Within G0W0@ωB97X-D3(BJ)//ωB97X-D3(BJ), gaseous CuI (name: copper monoiodide) (remark: not checked against measurements) is found to have a binding energy of occupied level 1 counted down from the HOMO, degenerate levels counted once of 8.9 eV, a binding energy of occupied level 2 counted down from the HOMO, degenerate levels counted once of 9.8 eV, a binding energy of occupied level 3 counted down from the HOMO, degenerate levels counted once of 11.1 eV, a binding energy of occupied level 4 counted down from the HOMO, degenerate levels counted once of 11.4 eV, a binding energy of occupied level 5 counted down from the HOMO, degenerate levels counted once of 11.6 eV and a binding energy of occupied level 6 counted down from the HOMO, degenerate levels counted once of 20.0 eV. Within G0W0@ωB97X-D3(BJ)//ωB97X-D3(BJ), gaseous TiCpF3 (name: (cyclopentadienyl)trifluorotitanium) (remark: not checked against measurements) is found to have a binding energy of occupied level 1 counted down from the HOMO, degenerate levels counted once of 10.0 eV, a binding energy of occupied level 2 counted down from the HOMO, degenerate levels counted once of 13.9 eV, a binding energy of occupied level 3 counted down from the HOMO, degenerate levels counted once of 14.2 eV, a binding energy of occupied level 4 counted down from the HOMO, degenerate levels counted once of 14.2 eV, a binding energy of occupied level 5 counted down from the HOMO, degenerate levels counted once of 14.2 eV and a binding energy of occupied level 6 counted down from the HOMO, degenerate levels counted once of 14.7 eV. Within G0W0@ωB97X-D3(BJ)//ωB97X-D3(BJ), gaseous YH2 (name: yttrium dihydride) (remark: not checked against measurements) is found to have a binding energy of occupied level 1 counted down from the HOMO, degenerate levels counted once of 6.3 eV, a binding energy of occupied level 2 counted down from the HOMO, degenerate levels counted once of 9.4 eV, a binding energy of occupied level 3 counted down from the HOMO, degenerate levels counted once of 10.1 eV, a binding energy of occupied level 4 counted down from the HOMO, degenerate levels counted once of 32.9 eV and a binding energy of occupied level 5 counted down from the HOMO, degenerate levels counted once of 33.4 eV. gaseous Hf(NMe2)3(NEtMe) (name: tris(dimethylamido)(ethylmethylamido)hafnium) was studied in G0W0@ωB97X-D3(BJ)//ωB97X-D3(BJ) (remark: not checked against measurements), where its binding energy of occupied level 1 counted down from the HOMO, degenerate levels counted once equals 7.8 eV, its binding energy of occupied level 2 counted down from the HOMO, degenerate levels counted once equals 8.1 eV, its binding energy of occupied level 3 counted down from the HOMO, degenerate levels counted once equals 8.5 eV, its binding energy of occupied level 4 counted down from the HOMO, degenerate levels counted once equals 10.8 eV, its binding energy of occupied level 5 counted down from the HOMO, degenerate levels counted once equals 11.2 eV and its binding energy of occupied level 6 counted down from the HOMO, degenerate levels counted once equals 12.4 eV. Within G0W0@ωB97X-D3(BJ)//ωB97X-D3(BJ), gaseous SiHF3 (name: trifluorosilane) is found to have a binding energy of occupied level 1 counted down from the HOMO, degenerate levels counted once of 14.7 eV, a binding energy of occupied level 2 counted down from the HOMO, degenerate levels counted once of 16.0 eV, a binding energy of occupied level 3 counted down from the HOMO, degenerate levels counted once of 16.5 eV, a binding energy of occupied level 4 counted down from the HOMO, degenerate levels counted once of 17.2 eV, a binding energy of occupied level 5 counted down from the HOMO, degenerate levels counted once of 18.2 eV and a binding energy of occupied level 6 counted down from the HOMO, degenerate levels counted once of 18.6 eV. Within G0W0@ωB97X-D3(BJ)//ωB97X-D3(BJ), gaseous Al(CF3)Cl (name: chloro(trifluoromethyl)aluminium) (remark: not checked against measurements) is found to have a binding energy of occupied level 1 counted down from the HOMO, degenerate levels counted once of 9.2 eV, a binding energy of occupied level 2 counted down from the HOMO, degenerate levels counted once of 11.9 eV, a binding energy of occupied level 3 counted down from the HOMO, degenerate levels counted once of 12.4 eV, a binding energy of occupied level 4 counted down from the HOMO, degenerate levels counted once of 12.6 eV, a binding energy of occupied level 5 counted down from the HOMO, degenerate levels counted once of 12.6 eV and a binding energy of occupied level 6 counted down from the HOMO, degenerate levels counted once of 12.8 eV. Within G0W0@ωB97X-D3(BJ)//ωB97X-D3(BJ), gaseous RuCp(CO)2 (name: dicarbonyl(cyclopentadienyl)ruthenium) (remark: not checked against measurements) is found to have a binding energy of occupied level 1 counted down from the HOMO, degenerate levels counted once of 7.2 eV, a binding energy of occupied level 2 counted down from the HOMO, degenerate levels counted once of 8.1 eV, a binding energy of occupied level 3 counted down from the HOMO, degenerate levels counted once of 8.5 eV, a binding energy of occupied level 4 counted down from the HOMO, degenerate levels counted once of 8.7 eV, a binding energy of occupied level 5 counted down from the HOMO, degenerate levels counted once of 9.1 eV and a binding energy of occupied level 6 counted down from the HOMO, degenerate levels counted once of 9.4 eV. gaseous Rh(C2H4)(CO) (name: carbonyl(ethylene)rhodium) was studied in G0W0@ωB97X-D3(BJ)//ωB97X-D3(BJ) (remark: not checked against measurements), where its binding energy of occupied level 1 counted down from the HOMO, degenerate levels counted once equals 8.1 eV, its binding energy of occupied level 2 counted down from the HOMO, degenerate levels counted once equals 8.2 eV, its binding energy of occupied level 3 counted down from the HOMO, degenerate levels counted once equals 8.5 eV, its binding energy of occupied level 4 counted down from the HOMO, degenerate levels counted once equals 8.8 eV, its binding energy of occupied level 5 counted down from the HOMO, degenerate levels counted once equals 9.3 eV and its binding energy of occupied level 6 counted down from the HOMO, degenerate levels counted once equals 10.9 eV. Within G0W0@ωB97X-D3(BJ)//ωB97X-D3(BJ), gaseous ZrF2(OH)2 (name: difluorodihydroxozirconium) (remark: not checked against measurements) is found to have a binding energy of occupied level 1 counted down from the HOMO, degenerate levels counted once of 12.4 eV, a binding energy of occupied level 2 counted down from the HOMO, degenerate levels counted once of 12.8 eV, a binding energy of occupied level 3 counted down from the HOMO, degenerate levels counted once of 14.4 eV, a binding energy of occupied level 4 counted down from the HOMO, degenerate levels counted once of 14.8 eV, a binding energy of occupied level 5 counted down from the HOMO, degenerate levels counted once of 15.3 eV and a binding energy of occupied level 6 counted down from the HOMO, degenerate levels counted once of 17.5 eV. gaseous Co(C2H4) (name: (ethylene)cobalt) was studied in G0W0@ωB97X-D3(BJ)//ωB97X-D3(BJ) (remark: not checked against measurements; a ground state's spin is unsure; spin-contaminated), where its binding energy of occupied level 1 counted down from the HOMO, degenerate levels counted once equals 5.9 eV, its binding energy of occupied level 2 counted down from the HOMO, degenerate levels counted once equals 7.6 eV, its binding energy of occupied level 3 counted down from the HOMO, degenerate levels counted once equals 7.8 eV, its binding energy of occupied level 4 counted down from the HOMO, degenerate levels counted once equals 7.8 eV, its binding energy of occupied level 5 counted down from the HOMO, degenerate levels counted once equals 8.8 eV and its binding energy of occupied level 6 counted down from the HOMO, degenerate levels counted once equals 8.9 eV. gaseous InCl3(NH3) (name: amminetrichloroindium) was studied in G0W0@ωB97X-D3(BJ)//ωB97X-D3(BJ), where its binding energy of occupied level 1 counted down from the HOMO, degenerate levels counted once equals 11.3 eV. gaseous IrCl2 (name: iridium dichloride) was studied in G0W0@ωB97X-D3(BJ)//ωB97X-D3(BJ) (remark: not checked against measurements), where its binding energy of occupied level 1 counted down from the HOMO, degenerate levels counted once equals 9.9 eV, its binding energy of occupied level 2 counted down from the HOMO, degenerate levels counted once equals 10.7 eV, its binding energy of occupied level 3 counted down from the HOMO, degenerate levels counted once equals 10.8 eV, its binding energy of occupied level 4 counted down from the HOMO, degenerate levels counted once equals 11.1 eV, its binding energy of occupied level 5 counted down from the HOMO, degenerate levels counted once equals 12.0 eV and its binding energy of occupied level 6 counted down from the HOMO, degenerate levels counted once equals 12.1 eV. gaseous AsCl2(NEtMe) (name: dichloro(ethylmethylamino)arsine) was studied in G0W0@ωB97X-D3(BJ)//ωB97X-D3(BJ), where its binding energy of occupied level 1 counted down from the HOMO, degenerate levels counted once equals 9.4 eV, its binding energy of occupied level 2 counted down from the HOMO, degenerate levels counted once equals 10.3 eV, its binding energy of occupied level 3 counted down from the HOMO, degenerate levels counted once equals 11.1 eV, its binding energy of occupied level 4 counted down from the HOMO, degenerate levels counted once equals 11.6 eV, its binding energy of occupied level 5 counted down from the HOMO, degenerate levels counted once equals 11.8 eV and its binding energy of occupied level 6 counted down from the HOMO, degenerate levels counted once equals 12.6 eV. gaseous SnMe3(SMe) (name: (methanethiolato)trimethyltin) was studied in G0W0@ωB97X-D3(BJ)//ωB97X-D3(BJ), where its binding energy of occupied level 1 counted down from the HOMO, degenerate levels counted once equals 8.6 eV. gaseous WH2F3 (name: trifluorodihydridotungsten) was studied in G0W0@ωB97X-D3(BJ)//ωB97X-D3(BJ) (remark: not checked against measurements), where its binding energy of occupied level 1 counted down from the HOMO, degenerate levels counted once equals 8.8 eV, its binding energy of occupied level 2 counted down from the HOMO, degenerate levels counted once equals 12.2 eV, its binding energy of occupied level 3 counted down from the HOMO, degenerate levels counted once equals 13.7 eV, its binding energy of occupied level 4 counted down from the HOMO, degenerate levels counted once equals 15.1 eV, its binding energy of occupied level 5 counted down from the HOMO, degenerate levels counted once equals 15.2 eV and its binding energy of occupied level 6 counted down from the HOMO, degenerate levels counted once equals 15.6 eV. gaseous SnMe2(vinyl) (name: dimethyl(vinyl)tin) was studied in G0W0@ωB97X-D3(BJ)//ωB97X-D3(BJ) (remark: not checked against measurements), where its binding energy of occupied level 1 counted down from the HOMO, degenerate levels counted once equals 7.4 eV, its binding energy of occupied level 2 counted down from the HOMO, degenerate levels counted once equals 9.9 eV, its binding energy of occupied level 3 counted down from the HOMO, degenerate levels counted once equals 10.2 eV, its binding energy of occupied level 4 counted down from the HOMO, degenerate levels counted once equals 10.5 eV, its binding energy of occupied level 5 counted down from the HOMO, degenerate levels counted once equals 13.5 eV and its binding energy of occupied level 6 counted down from the HOMO, degenerate levels counted once equals 13.9 eV. Within G0W0@ωB97X-D3(BJ)//ωB97X-D3(BJ), gaseous MnMe(CO) (name: carbonyl(methyl)manganese) (remark: not checked against measurements; a structure keeps a stray imaginary mode) is found to have a binding energy of occupied level 1 counted down from the HOMO, degenerate levels counted once of 6.8 eV, a binding energy of occupied level 2 counted down from the HOMO, degenerate levels counted once of 9.2 eV, a binding energy of occupied level 3 counted down from the HOMO, degenerate levels counted once of 9.5 eV, a binding energy of occupied level 4 counted down from the HOMO, degenerate levels counted once of 10.5 eV, a binding energy of occupied level 5 counted down from the HOMO, degenerate levels counted once of 10.6 eV and a binding energy of occupied level 6 counted down from the HOMO, degenerate levels counted once of 11.2 eV. Within G0W0@ωB97X-D3(BJ)//ωB97X-D3(BJ), gaseous GaMe2Br (name: bromodimethylgallium) is found to have a binding energy of occupied level 1 counted down from the HOMO, degenerate levels counted once of 9.9 eV. Within G0W0@ωB97X-D3(BJ)//ωB97X-D3(BJ), gaseous GeBrI3 (name: bromotriiodogermane) is found to have a binding energy of occupied level 1 counted down from the HOMO, degenerate levels counted once of 9.9 eV, a binding energy of occupied level 2 counted down from the HOMO, degenerate levels counted once of 10.4 eV, a binding energy of occupied level 3 counted down from the HOMO, degenerate levels counted once of 11.1 eV, a binding energy of occupied level 4 counted down from the HOMO, degenerate levels counted once of 12.7 eV, a binding energy of occupied level 5 counted down from the HOMO, degenerate levels counted once of 13.0 eV and a binding energy of occupied level 6 counted down from the HOMO, degenerate levels counted once of 17.0 eV. Within G0W0@ωB97X-D3(BJ)//ωB97X-D3(BJ), gaseous SiH3(NiPr2) (name: (diisopropylamino)silane (DIPAS)) is found to have a binding energy of occupied level 1 counted down from the HOMO, degenerate levels counted once of 8.4 eV, a binding energy of occupied level 2 counted down from the HOMO, degenerate levels counted once of 11.3 eV, a binding energy of occupied level 3 counted down from the HOMO, degenerate levels counted once of 11.9 eV, a binding energy of occupied level 4 counted down from the HOMO, degenerate levels counted once of 12.2 eV, a binding energy of occupied level 5 counted down from the HOMO, degenerate levels counted once of 12.2 eV and a binding energy of occupied level 6 counted down from the HOMO, degenerate levels counted once of 12.9 eV. Within G0W0@ωB97X-D3(BJ)//ωB97X-D3(BJ), gaseous BMe2(OH) (name: hydroxydimethylborane) is found to have a binding energy of occupied level 1 counted down from the HOMO, degenerate levels counted once of 11.2 eV, a binding energy of occupied level 2 counted down from the HOMO, degenerate levels counted once of 12.8 eV, a binding energy of occupied level 3 counted down from the HOMO, degenerate levels counted once of 12.9 eV, a binding energy of occupied level 4 counted down from the HOMO, degenerate levels counted once of 13.6 eV, a binding energy of occupied level 5 counted down from the HOMO, degenerate levels counted once of 13.8 eV and a binding energy of occupied level 6 counted down from the HOMO, degenerate levels counted once of 14.8 eV. gaseous RhCp(vtms)(CO) (name: carbonyl(cyclopentadienyl)(vinyltrimethylsilane)rhodium) was studied in G0W0@ωB97X-D3(BJ)//ωB97X-D3(BJ) (remark: not checked against measurements), where its binding energy of occupied level 1 counted down from the HOMO, degenerate levels counted once equals 7.4 eV, its binding energy of occupied level 2 counted down from the HOMO, degenerate levels counted once equals 8.2 eV, its binding energy of occupied level 3 counted down from the HOMO, degenerate levels counted once equals 8.9 eV, its binding energy of occupied level 4 counted down from the HOMO, degenerate levels counted once equals 9.3 eV, its binding energy of occupied level 5 counted down from the HOMO, degenerate levels counted once equals 9.3 eV and its binding energy of occupied level 6 counted down from the HOMO, degenerate levels counted once equals 10.4 eV. Within G0W0@ωB97X-D3(BJ)//ωB97X-D3(BJ), gaseous InCl2(StBu) (name: (tert-butanethiolato)dichloroindium) is found to have a binding energy of occupied level 1 counted down from the HOMO, degenerate levels counted once of 9.6 eV. Within G0W0@ωB97X-D3(BJ)//ωB97X-D3(BJ), gaseous Rh(NMe2) (name: (dimethylamido)rhodium) (remark: not checked against measurements) is found to have a binding energy of occupied level 1 counted down from the HOMO, degenerate levels counted once of 7.0 eV, a binding energy of occupied level 2 counted down from the HOMO, degenerate levels counted once of 7.0 eV, a binding energy of occupied level 3 counted down from the HOMO, degenerate levels counted once of 7.2 eV, a binding energy of occupied level 4 counted down from the HOMO, degenerate levels counted once of 7.7 eV, a binding energy of occupied level 5 counted down from the HOMO, degenerate levels counted once of 8.0 eV and a binding energy of occupied level 6 counted down from the HOMO, degenerate levels counted once of 8.1 eV.